Computed values

RPBE//r2SCAN+rVV10 predicts that HfCl4 adsorbed on clean Cu(110) (lateral cell area: 1.08 nm²) (remark: not checked against measurements) has an adsorption energy for molecular (undissociated) adsorption, negative if favorable of -0.05 eV.
optB88-vdW//r2SCAN+rVV10 predicts that bis(ethylbenzene)molybdenum adsorbed on a full inhibitor layer of butanal (bound by butanal → C4H7O* + ½ H2; 4.0 per nm²) on clean W(110) (lateral cell area: 1.48 nm²) (remark: not checked against measurements) has an adsorption energy for molecular (undissociated) adsorption, negative if favorable of -1.02 eV.
optB88-vdW//r2SCAN+rVV10 predicts that tricarbonyl(trimethylenemethane)ruthenium adsorbed on a full inhibitor layer of (dimethylamino)trimethylsilane (bound by SiMe3(NMe2) + H* → SiC3H9* + C2H7N; 2.8 per nm²) on non-crystalline SiO2 with 4.1 surface OH groups per square nanometer (lateral cell area: 1.45 nm²) (remark: not checked against measurements; one patch of a glass that a learned potential made; the slab has a lower form) has an adsorption energy for molecular (undissociated) adsorption, negative if favorable of -0.72 eV.
optB88-vdW//r2SCAN+rVV10 gives HfCl4 adsorbed on a full inhibitor layer of acetic acid (bound by AcOH + NH2* → C2H3O2* + NH3; 4.3 per nm²) on non-crystalline Si3N4 with 4.3 surface NH2 and 4.3 surface NH per square nanometer (lateral cell area: 1.16 nm²) (remark: not checked against measurements; one patch of a glass that a learned potential made; the slab has a lower form) an adsorption energy for molecular (undissociated) adsorption, negative if favorable of -1.75 eV.
rev-vdW-DF2//r2SCAN+rVV10 predicts that MoO2Br2 adsorbed on clean Ru(0001) (lateral cell area: 1.01 nm²) (remark: this method missed its lab check on desorption; the adsorbed molecule has a nearly broken bond) has an adsorption energy for molecular (undissociated) adsorption, negative if favorable of -3.67 eV.
ωB97M-V//r2SCAN+rVV10 gives dichlorobis(cyclopentadienyl)hafnium adsorbed on a full inhibitor layer of butanethiol (bound by BuSH + OH* → C4H9S* + H2O; 3.3 per nm²) on amorphous HfO2 with 6.7 OH per nm² (1.19 nm² cell) (remark: not checked against measurements; one patch of a glass that a learned potential made) an adsorption energy for molecular (undissociated) adsorption, negative if favorable of -0.97 eV.
optB88-vdW//r2SCAN+rVV10 gives MoO2Cl2 adsorbed on a full inhibitor layer of CF3COOH (bound by CF3COOH → C2OF3* + O* + ½ H2; 3.9 per nm²) on clean Mo(110) (lateral cell area: 1.54 nm²) (remark: not checked against measurements) an adsorption energy for molecular (undissociated) adsorption, negative if favorable of -1.61 eV.
rev-vdW-DF2//r2SCAN+rVV10 gives H2O adsorbed on a full inhibitor layer of acetic acid (bound by AcOH → C2H3O2* + ½ H2; 5.6 per nm²) on pristine (100) surface of TiN (lateral cell area: 1.78 nm²) (remark: r2SCAN+rVV10 missed its lab check on layers' densities and losses) an adsorption energy for molecular (undissociated) adsorption, negative if favorable of -0.64 eV.
optB88-vdW//r2SCAN+rVV10 gives tricarbonyl(trimethylenemethane)ruthenium adsorbed on a full inhibitor layer of aniline (bound by aniline → C6H6N* + H*; 2.7 per nm²) on bare NiSi(010), in the setting Pnma, whose b is the shortest axis (1.13 nm² cell) (remark: not checked against measurements; the slab has a lower form) an adsorption energy for molecular (undissociated) adsorption, negative if favorable of -0.97 eV.
HSE06-D3(BJ)//r2SCAN+rVV10 predicts that tetrakis(dimethylamido)hafnium adsorbed on a full inhibitor layer of butylphosphonic acid (bound by BuPO3H2 + OH* → PC4H10O3* + H2O; 5.4 per nm²) on non-crystalline Al2O3 with 7.2 surface OH groups per square nanometer (lateral cell area: 1.11 nm²) (remark: not checked against measurements; one patch of a glass that a learned potential made; the reference layer relaxed to a lower form; the slab has a lower form) has an adsorption energy for molecular (undissociated) adsorption, negative if favorable of -0.66 eV.